Calculated properties

Q: What does r2SCAN + spin-orbit coupling give for SrZn2 (Imma) (r2SCAN structure, axes a < c < b)?
A: The ballistic conductance per unit area across the (111) plane is 0.373 ×10¹⁵ S/m².

Task: estimate the r2SCAN + spin-orbit coupling result for Y5Si3 (No. 193) (cell and coordinates from the r²SCAN meta-GGA).
Answer: ballistic conductance per unit area across the (0001) plane 0.197 ×10¹⁵ S/m², ballistic conductance per unit area across the (10-10) plane 0.161 ×10¹⁵ S/m², ballistic conductance per unit area across the (11-20) plane 0.160 ×10¹⁵ S/m² and ballistic conductance per unit area across the (10-11) plane 0.191 ×10¹⁵ S/m²

Task: estimate the PBEsol result for Ti5CuSb3 (No. 193) (cell and coordinates from the r²SCAN meta-GGA).
Answer: ballistic conductance per unit area across the (0001) plane 0.471 ×10¹⁵ S/m², ballistic conductance per unit area across the (10-10) plane 0.244 ×10¹⁵ S/m², ballistic conductance per unit area across the (11-20) plane 0.247 ×10¹⁵ S/m² and ballistic conductance per unit area across the (10-11) plane 0.411 ×10¹⁵ S/m²

Task: estimate the PBEsol result for CoTe2 (cobalt ditelluride) (No. 164) (cell and coordinates from the r²SCAN meta-GGA) (remark: without dispersion, so weakly bound layers or chains may lie too far apart).
Answer: ballistic conductance per unit area across the (0001) plane 0.343 ×10¹⁵ S/m², ballistic conductance per unit area across the (10-10) plane 0.553 ×10¹⁵ S/m², ballistic conductance per unit area across the (11-20) plane 0.563 ×10¹⁵ S/m² and ballistic conductance per unit area across the (10-11) plane 0.509 ×10¹⁵ S/m²